Simulation summary

r2SCAN on r2SCAN+rVV10 geometries predicts that a surface Hf atom (bonded to 4 O, and to O and C of the adsorbate; 0.7 Å below the adsorbate-free surface's top heavy atom) beside reacted AlMe2(OiPr) (split into C4H10AlO (on Hf and O) and CH3 (on Hf)) on bare monoclinic-phase HfO2 (001) substrate (adsorption density 0.95 nm⁻²) (remark: the surface is metastable, as it has a lower form; other products may be lower) has a Q_Bader of Hf (ground state) of 2.56 e and a Bader charge on Hf in the core-hole state, including the charge of the hole of 2.66 e.